Computed values

Q: What does r2SCAN+rVV10 give for the (11-23) surface of CaAuSb (space group P63mc)?
A: The surface energy per unit area is 0.90 J m-2.

Task: estimate the DFT-r2SCAN result for CaCu3Si3Y2 (0001) (space group No. 187).
Answer: surface energy per unit area 1.18 J m-2

Q: What does DFT-r2SCAN give for AlPtSr (001) (space group No. 62)?
A: The surface energy per unit area is 0.83 J m-2.

Task: estimate the r2SCAN+rVV10 result for marcasite-type osmium diantimonide (101).
Answer: surface energy per unit area 1.49 J m-2

Q: What does DFT-r2SCAN give for the (01-12) surface of MgSO4 (space group R-3c)?
A: The surface energy per unit area is 0.44 J m-2.

Task: estimate the DFT-r2SCAN result for the (112) surface of Pt5InP (space group P4/mmm).
Answer: surface energy per unit area 1.43 J m-2

Task: estimate the DFT-r2SCAN result for OsTa2 (101) (space group No. 139).
Answer: surface energy per unit area 3.07 J m-2

Task: estimate the r2SCAN+rVV10 result for the (110) surface of CaScPd2 (space group Fm-3m).
Answer: surface energy per unit area 1.06 J m-2